Simulation summary

| crystal | case | theory | remark | vacancy-hop activation energy relative to Ir self-diffusion (migration barrier difference minus binding energy) [eV] |
|---|---|---|---|---|
| Li_Ir substitutional defect in amorphous Ir$_{45}$Ta$_{55}$ | sample mean, one value per site | PBEsol on r2SCAN geometries | the same calculation in r2SCAN missed its lab check; a learned potential made the glass; only 1 site gave a value; sites were chosen for an easy hop of the host's atom | 0.07 |